crystal; system; theory; remark; q_Bader(Al) [e]; summed ligand Bader charge [e]; outward relaxation of the Al atom [Å]; shortest bond length between the Al atom and the surface [Å]; number of remaining Al–surface bonds
α-AlF3(01-12) with one added AlF3 unit; added Al atom (originally bonded to 5 F) carrying 3 Cl (the surface has 3 F fewer), 1.92 nm² cell; r2SCAN+rVV10; a state may be metastable; 2.54; -2.41; 0.28; 1.81; 2
clean (0001)-oriented α-Al2O3 slab; top Al atom (originally bonded to 3 O) carrying 1 hfac (the surface has 1 H on its O atoms), 1.37 nm² cell; r2SCAN+rVV10; -; 2.58; -0.93; 0.38; 1.72; 3